Calculated properties

## cubic In2O3, oxygen–indium divacancy (v_O–v_In), at the In site with 6 O neighbors (average distance 2.19 Å), spin moment 1 μB in the 0 charge state and 0 μB in the -1 charge state
HISS results
remark: one charge is never the lowest (negative U); the host also self-traps holes; from an extrapolated curve; such barriers missed their lab check, and real ones can be far lower
classical hole-capture energy barrier from the crossing of the configuration-coordinate curves, initial charge -1: 0.10 eV

## HfSiO4 (I41/amd), iron incorporated on the hafnium sublattice (Fe_Hf), N↑ − N↓ equivalent to 7 μB at q = +1 and 6 μB at q = 0, higher-lying local minimum at q = 0
r2SCAN results
remark: the carrier changes its orbital on the way; one charge would lose its carrier to a band; depends on the cell's size; from an extrapolated curve; such barriers missed their lab check, and real ones can be far lower
classical hole-capture energy barrier from the crossing of the configuration-coordinate curves, initial charge 0: 0.18 eV
non-radiative hole-capture barrier by Marcus theory, starting from charge state 0: 0.18 eV

## ZnGaInO4 (P2/m), nitrogen incorporated on the oxygen sublattice next to magnesium incorporated on the zinc sublattice (N_O–Mg_Zn), ordered-cation cell, O site, neighbours 2 Ga + 2 Zn, d_avg = 1.99 Å, M = 1 μB (q = +2), M = 0 μB (q = +1), metastable at q = +1
r2SCAN results
remark: one charge is never the lowest (negative U); the pair isn't bound at some charges; such barriers missed their lab check, and real ones can be far lower
classical hole-capture energy barrier from the crossing of the configuration-coordinate curves, initial charge +1: 0.08 eV

## α-quartz SiO2 (P3221), interstitial lithium atom next to zirconium incorporated on the silicon sublattice (Li_i–Zr_Si), total magnetic moment 1 μB for q = 0 and 0 μB for q = -1
HISS results
remark: a lower electronic state was found; one vibration describes it poorly; such barriers missed their lab check, and real ones can be far lower
ΔEb for electron capture, q = 0 (classical, from potential energy curves along the configuration coordinate): 0.66 eV
non-radiative electron-capture barrier by Marcus theory, starting from charge state 0: 0.20 eV
non-radiative hole-capture barrier by Marcus theory, starting from charge state -1: 1.23 eV